When aluminium arsenide (under biaxial strain of +0.75% in the (001) plane) is calculated with LDA, the strain-induced change in total energy is 0.867 meV per atom and the average in-plane normal stress (+ tensile, − compressive) is 0.820 GPa.
When Mg6SO3Se2 (P1) is calculated with r2SCAN, the average volume per atom is 17.3 A^3/atom.
When PbCd₄Se₅ (Imm2) is calculated with r2SCAN, the calculated VBM–CBM gap is 1.58 eV.
We ran PBEsol on SnCu (R-3m) and found that its product of resistivity and electron mean free path in the ab plane is 6.611 10⁻¹⁶ Ω m², its c-axis resistivity–mean free path product is 10.57 10⁻¹⁶ Ω m² and its energy per atom referenced to the P63/mmc structure is 182.1 meV per atom.
We ran PBEsol on BaCaPbBi (Pmmm) and found that its min. optical phonon freq. at Γ (imag. as negative) is 42.47 cm-1.
We ran LDA on MgZnCuInS₄ (I4̄) (strained +2.25% in shear between [001] and [110]) and found that its calculated lowest direct bandgap is 0.857 eV.
We ran PET-OMat-S (machine-learned potential) on LiScNiSi (F4̄3m) and found that its average volume per atom is 13.2 A^3/atom.
When Sc2S3 (C2/c) is calculated with GW (G0W0@PBEsol), the calculated lowest direct bandgap is 2.401 eV. Measurements on Sc2S3 (Fddd) find a band gap of 2.78 eV.
When Ag₃Cd₂BiO₆ (C2/m) (-3% equibiaxial strain in (010), other strain components zero) is calculated with mBEEF, the near-Fermi-level density of states (DOS, window half-width ≈ 0.4 eV) is 0.175 states/eV per atom, the strain-induced change in total energy is 25.99 meV per atom and the average in-plane normal stress (+ tensile, − compressive) is -8.994 GPa.
When Zr4Pd4Li3Ag (Imm2) is calculated with PBEsol, the near-Fermi-level density of states (DOS, window half-width ≈ 0.4 eV) is 0.627 states/eV per atom and the maximum zone-centre phonon frequency ω_max of the modelled cell is 472.6 cm-1.
When D022 VPd₃ (I4/mmm) (under biaxial strain of -2% in the (001) plane) is calculated with HISS, the total magnetic moment per atom is 0.66 μ_B/atom.
When Ge₂N₂O (Imm2) (under biaxial strain of -0.8% in the (001) plane) is calculated with PBEsol, the strain-induced change in total energy is 1.242 meV per atom and the average in-plane normal stress (+ tensile, − compressive) is -1.746 GPa.
We ran LDA on Pd₃Pt₂AuIn₆ (Immm) (remark: doubtful: it includes the strain energy of another functional's geometry) and found that its formation energy per atom is -0.43 eV/atom.
When Mg₂HgZn₃Se₆ (P3m1) is calculated with PET-OMat-S (machine-learned potential), the elastic constant C44 is 17.02 GPa, the νH is 0.321, the longitudinal acoustic velocity (polycrystalline average) is 3.885 km/s, the transverse sound velocity vt of the polycrystalline aggregate is 1.994 km/s and the ΘD (elastic) is 224.8 K.
We ran DD-r2SCANH on Al₂Se₅ (I4/m) and found that its calculated lowest direct bandgap is 2.648 eV.
We ran r2SCAN+SOC on Ta3Ru4Cu (Pmmm) and found that its near-Fermi-level density of states (DOS, window half-width ≈ 0.2 eV) is 0.292 states/eV per atom.
When CaBi2ZrO6 (R3) (at 4.5 GPa) is calculated with r2SCAN+D3(BJ), the εs is 37.2.
When rock-salt zirconium(III) nitride ([001] axis strained by +2.4%, remaining dimensions unchanged) is calculated with HSEsol, the calculated VBM–CBM gap is 0.00 eV. Experimentally, unstrained ZrN (NaCl type, Fm-3m) has a band gap of 0 eV (a metal, no gap).
We ran r2SCAN on Ag₃Al (Pmm2) (in the unit cell of Ag₃In) (remark: doubtful: the cells may differ in a second way, such as a distortion that only some of them made, so their differences needn't come from the stated change) and found that its resistivity ρ at 300 K is 10.6 micro-ohm cm. In experiments on unstrained Ag3Al (P4332), the resistivity is 36.4 μΩ cm (298 K, printed as conductivity).
We ran SevenNet-0 (machine-learned potential) on FeZn₂ (Cmcm) (remark: doubtful: it relaxed to a cell whose proportions differ from the given one's by over 8%) and found that its arithmetic mean of the Voigt and Reuss shear moduli is 28.59 GPa, its Young's modulus (Voigt–Reuss–Hill average) is 78.57 GPa, its νH is 0.374, its longitudinal acoustic velocity (polycrystalline average) is 4.329 km/s, its transverse sound velocity vt of the polycrystalline aggregate is 1.941 km/s and its ΘD (elastic) is 273.0 K.
We ran r2SCAN on Cs2PbS2O8 (R-3m) and found that its electron band mass is 1.20 m_0.
We ran LDA on Mg2CdZn3Se6 (P3m1) and found that its average volume per atom is 19.1 A^3/atom.
When CoAl2 (P-62m) is calculated with HSE06, the calculated VBM–CBM gap is 0.00 eV.
We ran r2SCAN on NiCo₃Si₄ (R3) and found that its average volume per atom is 10.6 A^3/atom.